First-principles data

In the lab, TlInS2 (C2/c) shows a band gap of 2.2 eV (indirect). G0W0 with the Wannier-Mott model (from r2SCAN) gives TlSe-type TlInS2 [I4/mcm] (remark: with the binding by the Wannier-Mott model) a calculated G0W0+BSE optical gap of 1.92 eV and a G0W0-BSE energy of the first direct exciton of 1.92 eV.
G0W0 with the Bethe-Salpeter equation (from r2SCAN) gives Be<sub>2</sub>BO<sub>3</sub>F [R-3c, rhombohedral] a calculated G0W0+BSE optical gap of 8.81 eV, a G0W0-BSE energy of the first direct exciton of 8.81 eV and a calculated E<sub>b</sub> of the optical-gap exciton of 1.24 eV.